Q: What does r2SCAN+rVV10 give for a free-standing (010) film of 2 cation layers cut from monoclinic (P21/c) Hf0.5Zr0.5O2 (Hf and Zr in alternate planes, bare) (remark: not checked against measurements; it may have no barrier to the lower form; only metastable)?
A: The surface stress component parallel to the 5.11 Å lattice vector (positive = tensile) is 0.49 N/m, the surface stress σ_s perpendicular to the 5.11 Å cell vector (negative if compressive) is 0.62 N/m and the absolute shear surface stress along the 5.11 Å lattice vector is 1.31 N/m.